| Compound | Symmetry | Case | Theory | Remark | Result |
|---|---|---|---|---|---|
| Si | Fd-3m | Au on Si's site at the Frank partial of interstitial type, Burgers vector 1/3⟨111⟩, line along ⟨110⟩, fault plane (111), core structure: 5/7 ring, with every atom fourfold, one defect per 15.4 Å of line | HSE06 on r2SCAN geometries | the same calculation in r2SCAN missed its lab check | defect–dislocation binding energy at midgap EF, q = -1 at the core and q = 0 in the bulk, positive for attraction 2.18 eV; binding energy to the dislocation in charge state -1 (positive = attractive) 2.28 eV |
| Cu (copper) | Fm-3m, No. 225 | Zr_Cu at the 60° 1/2⟨110⟩ dislocation, Burgers vector 1/2⟨110⟩, line along ⟨110⟩, glide plane (111), one defect per 7.6 Å of line | GGA-PBEsol | the same calculation in r2SCAN missed its lab check | defect–dislocation binding energy, positive for attraction 0.55 eV |